orthorhombic HfLi2SSe2 in Immm, No. 71
functional: r2SCAN shifted to the HSE06 gap
n_∞: 2.72
electronic part of the relative permittivity (ε_el): 7.40
real refractive index (589 nm): 3.29
long-wavelength birefringence: 0.346
optical birefringence at 589 nm: 1.137
direct absorption onset at α = 1 μm⁻¹: 1.98 eV

monoclinic K2Mg2S2Se in C2/m, No. 12
functional: r2SCAN+rVV10 shifted to the HSE06 gap
n_∞: 1.92
electronic part of the relative permittivity (ε_el): 3.69
real refractive index (589 nm): 1.99
long-wavelength birefringence: 0.053
optical birefringence at 589 nm: 0.064
V_d: 19

orthorhombic C2H2O4Pb in P212121, No. 19
functional: r2SCAN+rVV10 shifted to the HSE06 gap
n_∞: 1.83
electronic part of the relative permittivity (ε_el): 3.35
real refractive index (589 nm): 1.86
long-wavelength birefringence: 0.043
optical birefringence at 589 nm: 0.047
V_d: 35

monoclinic sodium manganese bromide (Na2MnBr6) in P21/c, No. 14
functional: r2SCAN+U+rVV10 shifted to the HSE06 gap
n_∞: 2.59
electronic part of the relative permittivity (ε_el): 6.72
real refractive index (589 nm): 1.74
long-wavelength birefringence: 0.088
optical birefringence at 589 nm: 0.330
direct absorption onset at α = 1 μm⁻¹: 1.25 eV

tetragonal cesium potassium calcium bromide (CsKCaBr4) in I4mm, No. 107
functional: r2SCAN+rVV10 shifted to the HSE06 gap
n_∞: 1.67
electronic part of the relative permittivity (ε_el): 2.78
real refractive index (589 nm): 1.70
long-wavelength birefringence: 0.008
optical birefringence at 589 nm: 0.008
V_d: 35

orthorhombic Na2O7TeU in Ama2, No. 40
functional: r2SCAN shifted to the HSE06 gap
n_∞: 1.88
electronic part of the relative permittivity (ε_el): 3.52
real refractive index (589 nm): 1.92
long-wavelength birefringence: 0.027
optical birefringence at 589 nm: 0.025
V_d: 28

monoclinic PS2SeZn in C2/m, No. 12
functional: r2SCAN+rVV10 shifted to the HSE06 gap
n_∞: 2.57
electronic part of the relative permittivity (ε_el): 6.62
real refractive index (589 nm): 2.72
long-wavelength birefringence: 0.382
optical birefringence at 589 nm: 0.467
V_d: 14

triclinic C15H19NO3S in P-1, No. 2
functional: r2SCAN+rVV10 shifted to the HSE06 gap
n_∞: 1.72
electronic part of the relative permittivity (ε_el): 2.97
real refractive index (589 nm): 1.75
long-wavelength birefringence: 0.182
optical birefringence at 589 nm: 0.202
V_d: 35

orthorhombic Br2Cl2Cs2Pt in Pmm2, No. 25
functional: r2SCAN+rVV10 shifted to the HSE06 gap
n_∞: 1.74
electronic part of the relative permittivity (ε_el): 3.02
real refractive index (589 nm): 1.77
long-wavelength birefringence: 0.147
optical birefringence at 589 nm: 0.165
V_d: 30

triclinic barium cobalt oxide (Ba6Co5O15) in P1, No. 1
functional: r2SCAN+U shifted to the HSE06 gap
n_∞: 2.25
electronic part of the relative permittivity (ε_el): 5.07
real refractive index (589 nm): 2.40
long-wavelength birefringence: 0.233
optical birefringence at 589 nm: 0.322
direct absorption onset at α = 1 μm⁻¹: 2.76 eV

triclinic C18H14O in P-1, No. 2
functional: r2SCAN+rVV10 shifted to the HSE06 gap
n_∞: 1.94
electronic part of the relative permittivity (ε_el): 3.77
real refractive index (589 nm): 2.10
long-wavelength birefringence: 0.511
optical birefringence at 589 nm: 0.656
direct absorption onset at α = 1 μm⁻¹: 2.61 eV

trigonal francium plutonium fluoride (Fr2PuF6) in P-3m1, No. 164
functional: r2SCAN shifted to the HSE06 gap
n_∞: 1.55
electronic part of the relative permittivity (ε_el): 2.39
real refractive index (589 nm): 1.56
long-wavelength birefringence: 0.032
optical birefringence at 589 nm: 0.033
V_d: 78

Cs3Rb4NaBr8 in R-3m
functional: r2SCAN+rVV10 shifted to the HSE06 gap
n_∞: 1.62
electronic part of the relative permittivity (ε_el): 2.62
real refractive index (589 nm): 1.64
long-wavelength birefringence: 0.000
optical birefringence at 589 nm: 0.000
V_d: 37

monoclinic GeS2Sr in C2/m, No. 12
functional: r2SCAN+rVV10 shifted to the HSE06 gap
n_∞: 2.62
electronic part of the relative permittivity (ε_el): 6.86
long-wavelength birefringence: 0.951
optical birefringence at 589 nm: 1.704
direct absorption onset at α = 1 μm⁻¹: 0.93 eV
computed E_onset − E_g: 0.05 eV

tetragonal lithium cadmium hafnium fluoride (Li2CdHfF8) in I-4, No. 82
functional: r2SCAN shifted to the HSE06 gap
n_∞: 1.52
electronic part of the relative permittivity (ε_el): 2.31
real refractive index (589 nm): 1.53
long-wavelength birefringence: 0.010
optical birefringence at 589 nm: 0.011
V_d: 93

monoclinic O12P2SScTa in Cc, No. 9
functional: r2SCAN shifted to the HSE06 gap
n_∞: 1.68
electronic part of the relative permittivity (ε_el): 2.81
real refractive index (589 nm): 1.70
long-wavelength birefringence: 0.011
optical birefringence at 589 nm: 0.013
V_d: 37

orthorhombic silver iron fluoride (AgFeF4) in Pmna, No. 53
functional: r2SCAN+U shifted to the HSE06 gap
n_∞: 1.68
electronic part of the relative permittivity (ε_el): 2.82
real refractive index (589 nm): 1.72
long-wavelength birefringence: 0.100
optical birefringence at 589 nm: 0.130
V_d: 18

orthorhombic molybdenum chromium silicide (MoCr2Si6) in C222, No. 21
functional: r2SCAN shifted to the HSE06 gap
n_∞: 4.67
electronic part of the relative permittivity (ε_el): 21.8
real refractive index (589 nm): 6.45
long-wavelength birefringence: 0.278
optical birefringence at 589 nm: 1.986
direct absorption onset at α = 1 μm⁻¹: 1.54 eV

cubic cesium thallium iron fluoride (Cs2TlFeF6) in Fm-3m, No. 225
functional: r2SCAN+U shifted to the HSE06 gap
n_∞: 1.65
electronic part of the relative permittivity (ε_el): 2.71
real refractive index (589 nm): 1.67
V_d: 34
direct absorption onset at α = 1 μm⁻¹: 4.83 eV
computed E_onset − E_g: 0.89 eV

C12H8Br2FeN4 in Pnnm
functional: r2SCAN+rVV10 shifted to the HSE06 gap
n_∞: 1.83
electronic part of the relative permittivity (ε_el): 3.34
real refractive index (589 nm): 1.92
long-wavelength birefringence: 0.360
optical birefringence at 589 nm: 0.471
direct absorption onset at α = 1 μm⁻¹: 2.64 eV

monoclinic Ca2CmTaO6 in Pc, No. 7
functional: r2SCAN shifted to the HSE06 gap
n_∞: 1.99
electronic part of the relative permittivity (ε_el): 3.97
real refractive index (589 nm): 2.03
long-wavelength birefringence: 0.038
optical birefringence at 589 nm: 0.041
V_d: 41

monoclinic F2Gd2MgNa2O12Si4 in P21/c, No. 14
functional: r2SCAN shifted to the HSE06 gap
n_∞: 1.62
electronic part of the relative permittivity (ε_el): 2.64
real refractive index (589 nm): 1.64
long-wavelength birefringence: 0.032
optical birefringence at 589 nm: 0.033
V_d: 77

Sm3NbO4S3 in Pna21
functional: r2SCAN shifted to the HSE06 gap
n_∞: 2.41
electronic part of the relative permittivity (ε_el): 5.83
real refractive index (589 nm): 2.52
long-wavelength birefringence: 0.037
optical birefringence at 589 nm: 0.042
V_d: 17

rhombohedral calcium lanthanum vanadium oxide (CaLa2VO6) in R-3, No. 148
functional: r2SCAN+U shifted to the HSE06 gap
n_∞: 2.12
electronic part of the relative permittivity (ε_el): 4.49
real refractive index (589 nm): 2.19
long-wavelength birefringence: 0.033
optical birefringence at 589 nm: 0.020
V_d: 16

InTiI4 in C2/m
functional: r2SCAN+U+rVV10 shifted to the HSE06 gap
n_∞: 2.54
electronic part of the relative permittivity (ε_el): 6.46
real refractive index (589 nm): 2.85
long-wavelength birefringence: 0.578
optical birefringence at 589 nm: 1.082
direct absorption onset at α = 1 μm⁻¹: 1.49 eV

monoclinic lithium lead mercury fluoride (Li2PbHgF8) in C2/m, No. 12
functional: r2SCAN shifted to the HSE06 gap
n_∞: 1.59
electronic part of the relative permittivity (ε_el): 2.52
real refractive index (589 nm): 1.61
long-wavelength birefringence: 0.106
optical birefringence at 589 nm: 0.116
V_d: 36

As2Se2S in C2/m
functional: r2SCAN+rVV10 shifted to the HSE06 gap
n_∞: 3.90
electronic part of the relative permittivity (ε_el): 15.2
real refractive index (589 nm): 5.21
long-wavelength birefringence: 0.697
optical birefringence at 589 nm: 1.438
direct absorption onset at α = 1 μm⁻¹: 1.34 eV
experiment: As2Se2S (amorphous): refractive index = 2.7 (at 1550 nm)

monoclinic C4H4ClNOS in P21/c, No. 14
functional: r2SCAN+rVV10 shifted to the HSE06 gap
n_∞: 1.80
electronic part of the relative permittivity (ε_el): 3.25
real refractive index (589 nm): 1.85
long-wavelength birefringence: 0.352
optical birefringence at 589 nm: 0.393
V_d: 20

rhombohedral PrRbSSe in R3m, No. 160
functional: r2SCAN+rVV10 shifted to the HSE06 gap
n_∞: 2.22
electronic part of the relative permittivity (ε_el): 4.92
real refractive index (589 nm): 2.35
long-wavelength birefringence: 0.116
optical birefringence at 589 nm: 0.158
V_d: 11

triclinic C6H20Br2N2O2 in P-1, No. 2
functional: r2SCAN+rVV10 shifted to the HSE06 gap
n_∞: 1.64
electronic part of the relative permittivity (ε_el): 2.70
real refractive index (589 nm): 1.66
long-wavelength birefringence: 0.034
optical birefringence at 589 nm: 0.036
V_d: 49

trigonal barium strontium oxide (BaSr2O3) in P-3m1, No. 164
functional: r2SCAN shifted to the HSE06 gap
n_∞: 1.87
electronic part of the relative permittivity (ε_el): 3.49
real refractive index (589 nm): 1.91
long-wavelength birefringence: 0.002
optical birefringence at 589 nm: 0.003
V_d: 32

BeIn2Cl4 in I-42m
functional: r2SCAN+rVV10 shifted to the HSE06 gap
n_∞: 3.19
electronic part of the relative permittivity (ε_el): 10.2
long-wavelength birefringence: 2.435
optical birefringence at 589 nm: 0.333
direct absorption onset at α = 1 μm⁻¹: 0.58 eV
computed E_onset − E_g: 0.00 eV